With MACE-MPA-0 (machine-learned potential), we obtain for tetragonal Fe4PdAl5 (P4/mmm, no. 123) (remark: without LO-TO splitting) an ω_max(Γ) of 322 cm⁻¹.

Calculations on trigonal NbTeSe (P-3m1, no. 164) with HSE06+D3(BJ) (remark: without LO-TO splitting) yield an ω_max(Γ) of 325 cm⁻¹.

Calculations on NbZrW2C4 (P2/m) with PBEsol (remark: without LO-TO splitting) yield an ω_max(Γ) of 702 cm⁻¹.

Calculations on cubic Ta5Ti3 (Im-3m, no. 229) with PBEsol (remark: without LO-TO splitting) yield an ω_max(Γ) of 220 cm⁻¹.

With r2SCAN, we obtain for MnRhNiIn (Pmmm) (remark: without LO-TO splitting) an ω_max(Γ) of 242 cm⁻¹.

Calculations on tetragonal Ni3Co4 (I4/mmm, no. 139) with MEAM (force field) (remark: without LO-TO splitting) yield an ω_max(Γ) of 302 cm⁻¹.

With PBEsol, we obtain for orthorhombic Cu2NiSn3 (Cmmm, no. 65) (remark: without LO-TO splitting) an ω_max(Γ) of 211 cm⁻¹.

Calculations on Ba3SnTe3S (Cm) with PET-OMAD-S (machine-learned potential) (remark: without LO-TO splitting) yield an ω_max(Γ) of 186 cm⁻¹.

Calculations on triclinic C17H10FN3O2 (P-1, no. 2) (pressurized to 1.5 GPa) with HSE06+D3(BJ) (remark: without LO-TO splitting) yield an ω_max(Γ) of 3324 cm⁻¹.

Calculations on 5H-BaCrO3 (P-3m1, no. 164) with PBEsol (remark: not the ground state; without LO-TO splitting) yield an ω_max(Γ) of 663 cm⁻¹.

Calculations on monoclinic Cs3RhF6 (C2/m, no. 12) with SevenNet-0 (machine-learned potential) (remark: without LO-TO splitting) yield an ω_max(Γ) of 475 cm⁻¹.

Calculations on tetragonal PtS (+1.5% (001) biaxial strain, out-of-plane dimension fixed) with r2SCAN (remark: without LO-TO splitting) yield an ω_max(Γ) of 456 cm⁻¹.

With EAM (force field), we obtain for Ti3MoCu4 (R-3m) (remark: without LO-TO splitting) an ω_max(Γ) of 263 cm⁻¹.

Calculations on tetragonal Hg2SiTe4 (I-42m, no. 121) with SG4 (remark: without LO-TO splitting) yield an ω_max(Γ) of 361 cm⁻¹.

Calculations on Cd3Zn5S6Se2 (P3m1) with Stillinger-Weber (force field) (remark: without LO-TO splitting) yield an ω_max(Γ) of 451 cm⁻¹.

Calculations on tetragonal BaPt3Si (P4/nmm, no. 129) with SevenNet-0 (machine-learned potential) (remark: without LO-TO splitting) yield an ω_max(Γ) of 303 cm⁻¹.